Simulation summary

| Formula | System | Functional | Remark | Result |
|---|---|---|---|---|
| m-ZrO<sub>2</sub> | Ge<sub>Zr</sub>–Sr<sub>Zr</sub> complex, charge -1, spin 1/2, about C1 symmetry, nucleus: O with 1 Ge at 1.85 Å, 1 O at 2.12 Å, 1 Zr at 2.17 Å and 1 Sr at 2.54 Å, 2.12 Å from the atom with the most spin | HSE06 hybrid DFT | this charge is never the stable one | ¹⁷O Fermi contact term -66.5 MHz; ¹⁷O anisotropic HFCC A<sub>aniso</sub> (A∥ = A<sub>iso</sub> + 2A_aniso) -77.8 MHz; ¹⁷O nuclear quadrupole coupling e²Qq/h 7.95 MHz; EFG asymmetry parameter η 0.49; Voronoi atomic spin population ρ 0.479 electrons; integrated s spin density inside the atomic PAW sphere 0.011 electrons |
| monoclinic HfO<sub>2</sub> | Ti<sub>Hf</sub>–O<sub>i</sub> complex, charge +1, spin 1/2, about C1 symmetry, nucleus: O with 1 O at 1.36 Å, 1 Ti at 2.10 Å and 2 Hf at 2.35 to 2.37 Å, 1.36 Å from the atom with the most spin | PBEsol on HSE06 geometries | - | ¹⁷O Fermi contact term -11.4 MHz; ¹⁷O anisotropic HFCC A<sub>aniso</sub> (A∥ = A<sub>iso</sub> + 2A_aniso) -35.1 MHz; ¹⁷O nuclear quadrupole coupling e²Qq/h -13.9 MHz; Voronoi atomic spin population ρ 0.195 electrons |
| sapphire (Al<sub>2</sub>O<sub>3</sub>) | Y<sub>Al</sub>–O<sub>i</sub> complex, charge +2, spin 1, about C1 symmetry, nucleus: O with 3 Al at 1.90 to 2.17 Å, 1 O at 2.08 Å and 1 Y at 2.35 Å, 4.87 Å from the atom with the most spin | HSE06 hybrid DFT | - | ¹⁷O Fermi contact term -25.6 MHz; ¹⁷O anisotropic HFCC A<sub>aniso</sub> (A∥ = A<sub>iso</sub> + 2A_aniso) -47.2 MHz; ¹⁷O nuclear quadrupole coupling e²Qq/h -8.77 MHz; EFG asymmetry parameter η 0.41; Voronoi atomic spin population ρ 0.576 electrons; integrated s spin density inside the atomic PAW sphere 0.010 electrons |